Calculated properties

crystal & case & theory & remark & built-in voltage V$_{bi}$ (top minus bottom electron barrier, D = 0) [V] \\
\hline
MFM capacitor at V = 0 (film: Pca21 Hf$_{0.5}$Zr$_{0.5}$O$_2$ (001), both electrodes: W (110)) & 8 cation planes thick, ordered alloy, bcc W strained to fit the film, abrupt single-domain model, polarization counted from cubic fluorite, with 1 O removed for each outermost cation at its top interface & LDA on r²SCAN+rVV10 geometries & not checked against measurements; such voltages were far off in lab checks, mostly with the wrong sign & -0.60 \\
MFM capacitor at V = 0 (film: Pca21 Hf$_{0.5}$Zr$_{0.5}$O$_2$ (111), both electrodes: Ru (0001)) & 6 cation planes thick, ordered alloy, hcp Ru strained to fit the film, abrupt single-domain model, polarization counted from cubic fluorite, with 1/2 O added for each outermost cation at its top interface & RPBE on r²SCAN+rVV10 geometries & not checked against measurements; such voltages were far off in lab checks, mostly with the wrong sign & 0.34 \\
MFM capacitor at V = 0 (film: Pca21 Hf$_{0.5}$Zr$_{0.5}$O$_2$ (001), both electrodes: Mo (110)) & 8 cation planes thick, ordered alloy, bcc Mo strained to fit the film, abrupt single-domain model, polarization counted from cubic fluorite, with 1/6 O removed for each outermost cation at its top interface & LDA on r²SCAN+rVV10 geometries & not checked against measurements; such voltages were far off in lab checks, mostly with the wrong sign & 0.06 \\
short-circuited TiN(111)/Hf$_{0.5}$Zr$_{0.5}$O$_2$(001)/TiN(111) capacitor with a polar Pca2_1 film and Ti-terminated electrodes & 8 cation planes thick, ordered alloy, rock-salt TiN strained to fit the film, abrupt single-domain model, polarization counted from cubic fluorite, with 1/2 O removed for each outermost cation at its top interface & r²SCAN+rVV10 & not checked against measurements; such voltages were far off in lab checks, mostly with the wrong sign & 0.17 \\